Simulation summary

[r²SCAN+rVV10] short-circuited TiN(111)/Pca2_1-Hf0.5Zr0.5O2(001)/TiN(111) heterostructure with each electrode terminated by its N plane, 8 cation planes thick, ordered alloy, rock-salt TiN strained to fit the film, abrupt single-domain model, polarization counted from cubic fluorite, with 1/2 O removed for each outermost cation at its top interface, polarized away from the top interface, planes counted from the interface that the polarization points away from (remark: not checked against measurements): layer-resolved density of states at E_F for cation layer 1 = 0.016 per eV per cation, layer-resolved density of states at E_F for cation layer 2 = 0.00052 per eV per cation, layer-resolved density of states at E_F for cation layer 3 = 4e-05 per eV per cation, layer-resolved density of states at E_F for cation layer 4 = 3.5e-06 per eV per cation, layer-resolved density of states at E_F for cation layer 5 = 6.6e-06 per eV per cation, layer-resolved density of states at E_F for cation layer 6 = 7.5e-05 per eV per cation
[r²SCAN+rVV10] Mo(110)/wz-Al0.67Sc0.33N(0001)/Mo(110) heterostructure under short-circuit conditions, 8 cation planes thick, ordered alloy with zigzag chains of the rarer cation, bcc Mo strained to fit the film, single domain, with In in place of all the outermost cations at its top interface, polarized toward the top interface, planes counted from the interface that the polarization points away from (remark: not checked against measurements; an interface reacted): layer-resolved density of states at E_F for cation layer 1 = 0.043 per eV per cation, layer-resolved density of states at E_F for cation layer 2 = 0.0047 per eV per cation, layer-resolved density of states at E_F for cation layer 3 = 0.00063 per eV per cation, layer-resolved density of states at E_F for cation layer 4 = 0.00011 per eV per cation, layer-resolved density of states at E_F for cation layer 5 = 0.00019 per eV per cation, layer-resolved density of states at E_F for cation layer 6 = 0.0012 per eV per cation